Computed values

compound & space group & functional & result & experiment \\
\hline
Rb$_{2}$Cu$_{3}$O$_{4}$ & I4/mmm, tetragonal & r2SCAN+U+rVV10 & volume 16.9 Å^3/atom & - \\
CuAlTe$_{2}$ & I$\bar{4}$2d, tetragonal & r2SCAN+rVV10 & crystal density 5.31 g/cc; energy relative to the most stable decomposition products -32 meV/atom; atomization energy per atom 3.62 eV/atom & density 5.5 g/cm³ (chalcopyrite) \\
K$_{2}$BaAu$_{4}$ & R$\bar{3}$m, rhombohedral & r2SCAN+rVV10 & net spin moment 0.00 μ_B/atom & - \\
MgZnSn$_{2}$As$_{4}$ & I$\bar{4}$, tetragonal & r2SCAN+rVV10 & crystal density 4.98 g/cc; energy relative to the most stable decomposition products 8 meV/atom; atomization energy per atom 3.15 eV/atom & - \\
Ba$_{2}$PdGa & P2$_{1}$/m, monoclinic & r²SCAN & bulk elastic modulus 27 GPa & - \\
Nb$_{3}$ReOs & R$\bar{3}$m, rhombohedral & r²SCAN & bulk elastic modulus 261 GPa & - \\
CuCo$_{2}$PtTe$_{6}$ & P$\bar{3}$1m, trigonal & r²SCAN & enthalpy of formation -0.19 eV/atom & - \\
LiNi$_{15}$Th$_{16}$N$_{32}$ & I4/m, tetragonal & r²SCAN & modulus of rigidity (G) 91 GPa; Young's modulus 234 GPa & - \\
Al36IrB11N48 & P1 & HSE06 & calculated electronic band gap 1.68 eV & - \\
Zn$_{2}$GaGeSiAs$_{5}$ & C222$_{1}$, orthorhombic & r2SCAN+rVV10 & hydrogenic donor ionization energy E$_{D}$ 5.6 meV; donor Bohr radius 95.5 angstrom; static relative permittivity ε$_{r}$ screening a point charge 13.5 & - \\
Zr$_{8}$Tl$_{5}$C$_{6}$ & P2/m, monoclinic & r²SCAN & enthalpy of formation -0.67 eV/atom & - \\
SrLaAlTiO$_{6}$ & Pmmm, orthorhombic & r²SCAN & modulus of rigidity (G) 127 GPa; Young's modulus 313 GPa & - \\